Simulation summary

* BiSb3Te5Se, two-dimensional crystal: PET-OMAD-S (machine-learned potential) energy of mixing from BiSb3Te6 and BiSb3Se6 as such sheets 10.66 meV/atom